orthorhombic ordered In0.5Al0.5Cl2 (P2_12_12_1, No. 19)
functional: DFT-r2SCAN
calculated energy band gap: 4.45 eV

monoclinic NbNCl2 (C2/m, No. 12)
functional: r2SCAN+rVV10
calculated energy band gap: 2.05 eV

orthorhombic NaO2 (Pnnm, No. 58)
functional: r2SCAN+rVV10
calculated energy band gap: 0.80 eV

Rb2Y3BO4N2 (R-3m)
functional: DFT-r2SCAN
calculated energy band gap: 3.23 eV

trigonal PtTiB (P-3m1, No. 164)
functional: DFT-r2SCAN
calculated energy band gap: 0.00 eV

monoclinic MgNd2SiO6 (P2_1/c, No. 14)
functional: DFT-HSE06
remark: 4f levels left out
calculated energy band gap: 5.33 eV

monoclinic V2LaSr5O7N3 (P2_1, No. 4)
functional: DFT-HSE06
calculated energy band gap: 2.15 eV

monoclinic Th3Ba2Na3F18 (Cm, No. 8)
functional: DD-r2SCANH with spin-orbit coupling
calculated energy band gap: 3.73 eV